formula, space group, case, method, density of states within about 0.4 eV of the Fermi energy [states/eV per atom]
dyscrasite (Ag3Sb), Pmm2, with -0.5% equibiaxial strain applied parallel to (001), WC, 0.282
cubic Laves phase V2Zr, -, "Cr_V, 1-in-16 replacement", PBE, 1.726